Simulation summary

At the DFT (LDA) level, Cu$_{2}$HgSe$_{3}$SnTe (Cm, no. 8) shows a formation energy per atom of -0.14 eV per atom.

At the HSE06+D3(BJ) level, HfS$_{6}$TiZr (Cm, no. 8) shows a formation energy per atom of -1.76 eV per atom.

According to DFT (r2SCAN), Au$_{2}$In$_{7}$Sn (P1, no. 1) has a formation energy per atom of -0.15 eV per atom.

According to rev-vdW-DF2, Au$_{2}$Ca$_{4}$P$_{4}$PdPt (Imm2, no. 44) (remark: doubtful: it includes the strain energy of another functional's geometry) has a formation energy per atom of -1.01 eV per atom.

At the DFT (r2SCAN) level, Cu$_{3}$Si$_{2}$ (R$\bar{3}$m, no. 166) shows a formation energy per atom of 0.12 eV per atom.

At the vdW-DF-cx level, RuIr3 (Pmmm) shows a formation energy per atom of -0.02 eV per atom.

At the DFT (r2SCAN) level, IK$_{2}$N$_{3}$ (P4/mbm, no. 127) shows a formation energy per atom of -0.76 eV per atom.

At the RPA@r2SCAN level, O$_{6}$OsSr$_{2}$ (P$\bar{3}$, no. 147) shows a formation energy per atom of -2.04 eV per atom.